Q: What does r²SCAN+rVV10 give for HF adsorbed on amorphous SiO2 with 4.1 F per nm² (non-dissociative adsorption, θ = 0.69 nm⁻²) (remark: one small patch, and a learned potential made the glass; the surface is metastable, as it has a lower form)?
A: The deformation energy of the substrate is 0.05 eV, the adsorbate preparation energy is 0.01 eV, the interaction energy of adsorbate and substrate frozen in their adsorbed geometries is -0.47 eV, the E_ads,nl (nonlocal dispersion part of the adsorption energy) is -0.11 eV, the change in zero-point energy upon adsorption is 0.07 eV and the highest harmonic wavenumber of the adsorbate is 3662 cm⁻¹.

Task: estimate the HISS result for the point defect Au_Si in 4H-SiC (at the h site of Si, total magnetic moment 1 μ_B for q = -2 and 0 μ_B for q = -3).
Answer: configuration coordinate displacement ΔQ for the -2/-3 transition 0.79 amu^½ Å and maximum displacement of any atom between the q = -2 and q = -3 geometries 0.05 Å

Task: estimate the r²SCAN-D4//ωB97X-D3(BJ) result for dissociative electron capture by gaseous B(SH)3 to form the B(SH)2⁻ anion and neutral SH (remark: not checked against measurements).
Answer: E_th (thermochemical, 0 K) 3.12 eV

Task: estimate the r²SCAN-D4/SMD//B3LYP-D4 with no outer waters result for the aqueous equilibrium [CrO3F]⁻ + HF ⇌ [CrO2F2(OH)]⁻ (remark: not checked against measurements, and ωB97M-V/SMD's mean absolute error on binding constants is 8.1 log units).
Answer: decimal logarithm of the equilibrium constant K at 25 °C -9.9

Task: estimate the GGA-PBEsol result for tetragonal (P42/nmc) HfO2 with La on 3.12% of the cation sites, Gd on 3.12% of the cation sites and compensating vacancies on 1.56% of the O sites (stress-free, one quasi-random Hf30LaGdO63 cell) (remark: not checked against measurements; the tetragonal cell is distorted, and is tetragonal only on average).
Answer: min(a_pc, b_pc, c_pc) 5.090 Å, intermediate-length cell edge in the pseudocubic setting 5.092 Å and longest pseudocubic lattice parameter 5.166 Å

Q: What does HSE06 on r²SCAN geometries give for Ag diffusion via vacancies in ZrN (Fm-3m) (on the Zr sublattice, in a pair with one Zr vacancy) (remark: not checked against measurements; a hybrid on so coarse a k-mesh is unreliable in a metal; activation energies built on it missed their lab check)?
A: The E_m (3D) is 3.39 eV.

Task: estimate the r²SCAN-D4//ωB97X-D3(BJ) result for gaseous AgCl(PMe3) (name: chloro(trimethylphosphine)silver) (remark: not checked against measurements; the ion is at best metastable; a dipole-bound anion wouldn't show in this basis).
Answer: adiabatic electron affinity E_ea -0.09 eV

Task: estimate the ωB97X-D3(BJ) result for gaseous SiCl2(NH2)(CH2CH2CH3).
Answer: dipole moment μ 2.36 D

Q: What does r²SCAN give for an O atom (bonded to 2 Ga and 2 Zn; to 1 Ga and 2 Zn without the defect; 2.94 Å from the defect) at an O vacancy holding two H (charge 0; as two H on metals; the missing O was bonded to 2 In and 1 Ga; nearest metals Ga at 1.7 Å, In at 2.0 Å, In at 2.4 Å, Ga at 3.3 Å and Zn at 3.8 Å) in amorphous InGaZnO4 of low density (4.75 g/cm³) (remark: not checked against measurements; a learned potential made the glass; with the core hole its sign may differ)?
A: The O 1s BE shift (initial state only) vs. mean O BE of the defect-free film is 0.23 eV and the initial-state O 1s core-level binding energy shift relative to the same atom in the defect-free structure is 0.40 eV.

Q: What does detailed balance with unit sticking on rev-vdW-DF2 give for MeCpH adsorbed on Sc/Si-terminated ScSi(010) (axes c < a < b) (MeCpH: 1-methylcyclopentadiene) (remark: this method missed its lab check on binding energies)?
A: The log₁₀ of the desorption rate coefficient in s⁻¹ at 200 °C is 2.2, the log₁₀ of the desorption rate coefficient in s⁻¹ at 300 °C is 5.0 and the log₁₀ of the desorption rate coefficient in s⁻¹ at 400 °C is 6.9.

Task: estimate the ωB97X-D3(BJ) result for the transition state of the gas-phase oxygen transfer MoI4 + N2O → MoOI4 + N2 (singlet pathway) (remark: spin-contaminated).
Answer: breaking N–O bond length 1.43 Å, breaking-bond N-O MBO 0.78, r_Mo–O (forming bond) 1.97 Å and Mayer bond order of the forming Mo-O bond 0.81

Q: What does optB88-vdW//rev-vdW-DF2 give for the reaction Ir(CH2CHCHCH2)(Cp)* → Ir(CH2CHCCH2)(Cp)* + H* on Ir(111) (remark: this method puts whole depositions too far uphill)?
A: The Δ_rE for separately adsorbed species is -3.02 eV.

Q: What does RPBE on r²SCAN geometries give for Pd occupying the Ru site at the (110) glide plane, sheared to the top of the [001] slip barrier, in AlRu (Pm-3m) (remark: not checked against measurements; the reference site may not be converged; the straight path's top, though a path that relaxes sideways is lower)?
A: The E_seg at the site nearest the fault plane, negative for binding is 0.026 eV and the E_seg at the most stable site near the fault, negative for binding is -0.013 eV.

Q: What does r²SCAN+rVV10 give for Ta(NtBu)(NEt2)3 adsorbed on bare Mo(110) (non-dissociative adsorption, θ = 0.65 nm⁻²)?
A: The Q_Bader(adsorbate), net is -1.10 e and the change in surface work function due to the adsorbate is -1.70 eV.

Q: What does optB88-vdW//r²SCAN+rVV10 give for the reaction O-H* + MoCl5 → O-MoCl4* + HCl at a full inhibitor layer of butanethiol (bound by BuSH + OH* → C4H9S* + H2O; 2.7 per nm²) on amorphous TiO2 with 4.1×10¹⁴ OH/cm² (1.46 nm² periodic slab model) (remark: not checked against measurements; a lower path may exist; an unconfirmed saddle; one patch of a glass that a learned potential made)?
A: The transition-state energy relative to the separated reactants is -0.19 eV, the barrier height measured from the adsorbed state is 1.48 eV and the change in transition-state energy due to the inhibitor (inhibited − uninhibited, most favorable site on each) is 0.71 eV.

Q: What does scalar-relativistic CCSD(T) give for an isolated neutral Ne–La atom pair (collision: head-on, energy: CM frame, electronic state: lowest found) (remark: not checked against measurements)?
A: The apsis of the collision at 3000 eV is 0.3406 Å.

Q: What does r²SCAN give for the point defect Co_Ru in RuSi (Pm-3m) (remark: it's magnetic in only some functionals)?
A: The relaxation volume in a 216-site supercell is -2.9 Å³, the distance from the point-defect atom to the closest silicon atom is 2.47 Å, the Bader charge on the Co point-defect atom is -0.16 e and the μ_Co of the defect atom (local, > 0 if aligned with the cell moment) is 1.19 μ_B.

Q: What does DD-r²SCAN give for migration of the Al_Si–V_Si pair in Si (path: the lowest for long-range travel, charge 0) (remark: the same calculation in r2SCAN missed its lab check)?
A: The lowest eigenvalue of the saddle-point elastic dipole tensor relative to the orientation-averaged ground state (positive for lattice expansion) is -7.8 eV, the intermediate principal value of the saddle-point elastic dipole tensor relative to the orientation-averaged ground state (positive = expansive) is 0.5 eV and the ΔP_max, largest principal elastic dipole of the transition state after subtracting the orientation-averaged ground-state dipole (positive for dilatation of the crystal) is 12.8 eV.

Task: estimate the r²SCAN result for the point defect W_i in sapphire (Al2O3) (charge 0, atom: Al with 6 O at 1.82 to 2.21 Å and 1 W at 2.24 Å, 2.2 Å from the defect).
Answer: QTAIM atomic charge of Al in the ground state 2.41 e and defect-induced change in the Bader charge on aluminum -0.10 e

Q: What does r²SCAN+rVV10//rev-vdW-DF2 give for BH2OC(CH3)(CHC(CH3)(O))(ads) → BHOC(CH3)(CHC(CH3)(O))(ads) + H(ads) on Ru(10-11) (remark: not checked against measurements)?
A: The Δ_rE for separately adsorbed species is -0.48 eV.

Task: estimate the HISS result for an O vacancy with added 2 H near the interface of amorphous HfO2 on amorphous InGaZn4O7 (0.9 Å into the amorphous InGaZn4O7 from interface 2) (remark: one site in one model; not checked against measurements).
Answer: E_bind(2 H) referenced to free atoms, positive for binding, q = 0 for both initial and final states 4.25 eV

Q: What does r²SCAN-D4//ωB97X-D3(BJ) give for the gas-phase dissociative ionization e⁻ + SH(OEt) → SH + OEt⁺ (rearranged) + 2 e⁻ (remark: not checked against measurements)?
A: The E_th (thermochemical, 0 K) is 8.74 eV.

Task: estimate the r²SCAN on r²SCAN+rVV10 geometries result for a surface N atom (bonded to 2 H and 2 Si; donating an H bond to Cl; 1.0 Å below the adsorbate-free surface's top heavy atom) beside reacted HCl (split into Cl (with no bond to the surface) and H (on N)) on amorphous Si3N4 with 4.3 NH2 and 4.3 NH per nm² (coverage 0.86 per nm²) (remark: one small patch, and a learned potential made the glass; the surface is metastable, as it has a lower form; other products may be lower).
Answer: Q_Bader of N (ground state) -1.79 e and q_Bader(N) with the core hole (hole charge included) -1.53 e

Task: estimate the non-spin-polarized r²SCAN+rVV10//rev-vdW-DF2 in VASP result for SiHCH3* → CH3* + SiH* on NiSi(111) (remark: the same calculation in rev-vdW-DF2 missed its lab check; these minima needn't be the lowest).
Answer: forward activation energy from the local minimum immediately preceding the transition state 0.704 eV and transition-state energy relative to the local minimum just after it on the reaction path 0.741 eV